Simulation summary

r²SCAN gives an O atom (bonded to 3 Ga; 3.83 Å from the defect) at interstitial H (charge -1; as a hydroxyl; nearest metals Zn at 2.4 Å, Ga at 2.4 Å, Zn at 2.4 Å, Zn at 2.7 Å and Zn at 2.7 Å) in amorphous Ga-Zn oxide (Ga:Zn = 1:2) (remark: not checked against measurements; a learned potential made the glass; metals trap two of the electrons, and in HSE06 such forms are almost never as stable as charge +1; without the cell's charged background, about 0.2 eV higher per unit of positive charge; with the core hole its sign may differ) an O 1s XPS binding energy shift (initial-state approximation) referenced to the mean of all O sites in the defect-free film of 0.22 eV and a change in the atom's initial-state O 1s binding energy on introducing the defect of 0.24 eV.

r²SCAN gives an O atom (bonded to 4 In; 3.77 Å from the defect) at interstitial H (charge +1; as a hydroxyl; nearest metals In at 2.5 Å, In at 2.6 Å, In at 2.7 Å, In at 2.7 Å and In at 2.7 Å) in In2O3 in the amorphous phase (remark: not checked against measurements; a learned potential made the glass; without the cell's charged background, about 0.2 eV higher per unit of positive charge; with the core hole its sign may differ) an O 1s XPS binding energy shift (initial-state approximation) referenced to the mean of all O sites in the defect-free film of 0.35 eV and a change in the atom's initial-state O 1s binding energy on introducing the defect of 0.36 eV.

r²SCAN predicts that an O atom (bonded to 2 Ga and 1 Zn; 2.18 Å from the defect) at an O vacancy (charge +2; the missing O was bonded to 3 Ga and 1 Zn; nearest metals Ga at 2.1 Å, Ga at 2.3 Å, Ga at 2.8 Å, Zn at 2.9 Å and Ga at 3.1 Å) in amorphous oxide of Ga and Zn in the atomic ratio 5:1 (remark: not checked against measurements; a learned potential made the glass; includes a lasting rearrangement of the glass; without the cell's charged background, about 0.2 eV higher per unit of positive charge; with the core hole its sign may differ) has an O 1s XPS binding energy shift (initial-state approximation) referenced to the mean of all O sites in the defect-free film of 0.17 eV and a change in the atom's initial-state O 1s binding energy on introducing the defect of 0.52 eV.

r²SCAN predicts that an O atom (bonded to 3 In and 1 Ga; 3.47 Å from the defect) at an O vacancy holding two H (charge 0; as two H on metals; the missing O was bonded to 1 In, 1 Ga and 1 Zn; nearest metals Ga at 1.9 Å, Zn at 2.3 Å, In at 2.5 Å, Ga at 2.8 Å and Ga at 3.1 Å) in amorphous InGaZnO4 (remark: not checked against measurements; a learned potential made the glass; includes a lasting rearrangement of the glass; with the core hole its sign may differ) has an O 1s XPS binding energy shift (initial-state approximation) referenced to the mean of all O sites in the defect-free film of 0.09 eV and a change in the atom's initial-state O 1s binding energy on introducing the defect of -0.10 eV.

r²SCAN gives an O atom (bonded to 2 Ga and 1 Zn; 3.92 Å from the defect) at interstitial H (charge +1; as a hydroxyl; nearest metals Zn at 2.4 Å, Ga at 2.4 Å, Ga at 2.5 Å, Ga at 2.5 Å and Zn at 2.6 Å) in amorphous mixed oxide of indium, gallium and zinc in the atomic proportions 1:3:6 (remark: not checked against measurements; a learned potential made the glass; includes a lasting rearrangement of the glass; without the cell's charged background, about 0.2 eV higher per unit of positive charge; with the core hole its sign may differ) an O 1s XPS binding energy shift (initial-state approximation) referenced to the mean of all O sites in the defect-free film of -0.19 eV and a change in the atom's initial-state O 1s binding energy on introducing the defect of -0.10 eV.

r²SCAN gives an O atom (of a hydroxyl; neighbours Ga at 1.91 Å (which has 4 O), Ga at 1.97 Å (5 O); H at 0.999 Å; 1.0 Å from the defect) at interstitial H (charge +1; as a hydroxyl; nearest metals Ga at 2.3 Å, Ga at 2.4 Å, Ga at 2.5 Å, In at 3.1 Å and In at 3.2 Å) in amorphous oxide of In and Ga in the atomic ratio 1:5 (remark: not checked against measurements; a learned potential made the glass; without the cell's charged background, about 0.2 eV higher per unit of positive charge; with the core hole its sign may differ) an O 1s XPS binding energy shift (initial-state approximation) referenced to the mean of all O sites in the defect-free film of 1.09 eV and a change in the atom's initial-state O 1s binding energy on introducing the defect of 1.39 eV.

r²SCAN gives an O atom (bonded to 2 In and 1 Ga; 2.43 Å from the defect) at an O vacancy holding one H (charge -1; as H on metal; the missing O was bonded to 2 In, 1 Ga and 1 Zn; nearest metals Zn at 1.9 Å, Ga at 2.0 Å, In at 2.1 Å, In at 2.4 Å and Ga at 3.4 Å) in amorphous In-Ga-Zn oxide (In:Ga:Zn = 3:1:2) (remark: not checked against measurements; a learned potential made the glass; it may ionize in a larger cell; metals trap two of the electrons, and in HSE06 such forms are almost never as stable as charge +1; without the cell's charged background, about 0.2 eV higher per unit of positive charge; with the core hole its sign may differ) an O 1s XPS binding energy shift (initial-state approximation) referenced to the mean of all O sites in the defect-free film of 0.43 eV and a change in the atom's initial-state O 1s binding energy on introducing the defect of 0.13 eV.

r²SCAN gives an O atom (bonded to 1 In and 3 Zn; 2.34 Å from the defect) at interstitial H (charge -1; as a hydroxyl; nearest metals Zn at 2.4 Å, Zn at 2.5 Å, Zn at 2.5 Å, Zn at 2.5 Å and Zn at 2.6 Å) in amorphous oxide of In and Zn in the atomic ratio 1:5 (remark: not checked against measurements; a learned potential made the glass; it may ionize in a larger cell; metals trap two of the electrons, and in HSE06 such forms are almost never as stable as charge +1; without the cell's charged background, about 0.2 eV higher per unit of positive charge; with the core hole its sign may differ) an O 1s XPS binding energy shift (initial-state approximation) referenced to the mean of all O sites in the defect-free film of 0.15 eV and a change in the atom's initial-state O 1s binding energy on introducing the defect of -0.15 eV.